optB88-vdW//rev-vdW-DF2 gives the reaction Ru(cymene)(chd)(g) + 43 O3(g) → Ru(s) + 16 CO2(g) + 43 O2(g) + 11 H2O(g) (chd: 1,3-cyclohexadiene, cymene: p-cymene) (remark: this method missed its lab check, putting depositions too far uphill) an electronic reaction energy of -147.08 eV, a reaction free energy with each gas at 1 bar (200 °C) of -164.55 eV, a reaction free energy with each gas at 1 bar (300 °C) of -168.33 eV and a reaction free energy with each gas at 1 bar (400 °C) of -172.02 eV.
DFT-LDA predicts that Ba-doped anatase TiO2 with 1 Ba substituting for Ti and 1 oxygen vacancy per 8 formula units (lowest arrangement found, stress-free, space group Cm) (remark: not checked against measurements; the anatase cell is probably only metastable; the anatase cell is partly reconstructed; functionals give different space groups) has a theoretical band gap of 2.09 eV.
r2SCAN meta-GGA gives an O atom (bonded to 2 In and 2 Zn; 3.71 Å from the defect) at interstitial H (charge +1; as a hydroxyl; nearest metals Ga at 2.3 Å, Ga at 2.5 Å, Zn at 2.7 Å, Ga at 3.3 Å and In at 3.3 Å) in a-In–Ga–Zn–O with cation ratio In:Ga:Zn = 2:1:2 (remark: such values missed their lab check; a learned potential made the glass; includes a lasting rearrangement of the glass) a quadrupole coupling C_Q of ¹⁷O of -1.73 MHz and a field-gradient asymmetry η of 0.36.
HSE06 on r2SCAN+rVV10 geometries gives polar orthorhombic ZrO2 (space group Pca2_1) with 3.12% of the cations replaced by Sc and 3.12% by Ta (stress-free, one quasi-random Zr30ScTaO64 cell, uniform polarization reversal with oxygen crossing the cation planes, through Pbcm) a theoretical band gap (at the transition state) of 5.29 eV.
LAK + Landauer transport predicts that the bcc W(110) / fcc Rh(111) junction (listed from the bottom up, matched at 5:6 surface cells, strained by up to 1.9%, each crystal's close-packed rows turned from the last one's by 19°) (remark: the same calculation in r2SCAN missed its lab check; an idealized interface; a lower structure may exist) has a specific resistance of 1.68 fΩ m², a mean electron reflection probability (incident from the lower W) of 44.0 %, a mean electron reflection probability (incident from the upper Rh) of 83.3 % and a Landauer conductance per area of 0.3783 ×10¹⁵ S/m².
PBE0-D3(BJ)/SMD//B3LYP-D4 gives the transformation of Si(OH)3(N(SiH3)2) into Si(OH)3(NH2) and SiH3(NHSiH3) by reaction with NH3 under aqueous conditions (undissociated molecules at 1 mol/L in pure water, no explicit solvent) (remark: checked against only a few measurements) a Gibbs energy of reaction at 25 °C of 5.0 kJ/mol.
r2SCAN + spin-orbit coupling gives C49-titanium disilicide (remark: not checked against measurements) a Fermi surface area summed over both spins of 13.4 Å⁻², a mean Fermi velocity of 5.10 ×10⁵ m/s and a density of states at the Fermi level of 0.249 states/(eV atom).
HSE06 hybrid DFT predicts that wurtzite Al0.75Sc0.25N with Ga on 8.33% of the cation sites (stress-free, one quasi-random Al32Sc12Ga4N48 cell) (remark: this method missed its lab check) has a theoretical band gap (counting any defect levels) of 4.84 eV.
optB88-vdW//rev-vdW-DF2 gives SiHCl* → SiCl* + H* on the Si-terminated tetragonal MoSi2(112) surface (remark: the same calculation in rev-vdW-DF2 missed its lab check; the barrier may be too low, as DFT didn't follow the whole path) an activation barrier from the adsorbed reactant of 0.65 eV.
DFT-LDA gives polar o-Hf0.5Zr0.5O2 with 6.25% of the cations replaced by Ti ((001) film at -2% biaxial strain, one quasi-random Hf15Zr15Ti2O64 cell, uniform polarization reversal through the tetragonal structure) (remark: not checked against measurements) a switching barrier of 60.1 meV per formula unit, an energy of the reversed state relative to the start, with the dopants left in place of 2.5 meV per formula unit and a spontaneous polarization (half the charge switched along c) of 63.4 μC/cm².
PBE0-D3(BJ)//ωB97X-D3(BJ) predicts that an oxidative-addition intermediate for CuI(g) + H2(g) → CuH2I(g) (singlet, with both the old and the new bonds) (remark: not checked against measurements) has an enthalpy at 298 K relative to the separated reactants of -58.3 kJ/mol.
r2SCAN-D4//ωB97X-D3(BJ) gives gaseous TaH (name: tantalum monohydride) (remark: the singlet is spin-contaminated, so the true gap is probably about twice this; a ground state's spin is unsure) an electronic energy of the singlet relative to the triplet of 0.17 eV.